| Compound | Space group | Theory | ΔE_f [eV per atom] |
|---|---|---|---|
| Rb2SiTe3 | #12 | r²SCAN+rVV10 | -0.79 |